Simulation summary

| Crystal | System | Method | Remark | Isotropic ¹¹⁵In hyperfine coupling [MHz] | Principal ¹¹⁵In hyperfine value (smallest in size) [MHz] | Principal ¹¹⁵In hyperfine value (middle in size) [MHz] | Principal ¹¹⁵In hyperfine value (largest in size) [MHz] |
|---|---|---|---|---|---|---|---|
| InGaZnO<sub>4</sub> (amorphous, low density, 5.24 g/cm³) | In atom (neighbours O at 2.05, 2.10, 2.21, 2.24, 2.25 and 2.50 Å; nearest metal Ga at 3.08 Å; 5.94 Å from the defect) at an O vacancy with one H 2.5 Å away (charge 0; as H on metal; the missing O was bonded to 1 In, 1 Ga and 1 Zn; the metals nearest to the vacant site are In at 2.0 Å, Zn at 2.2 Å, In at 2.6 Å, Ga at 3.1 Å and Zn at 3.1 Å) | HSE06 on r2SCAN geometries | not checked against measurements; a learned potential made the glass; this method's Ga and In couplings were 30 to 70% too small in two measured radicals; the isotropic part lacks core polarization; this form is never the stable one in HSE06 | 31.9 | 31.2 | 31.4 | 33.2 |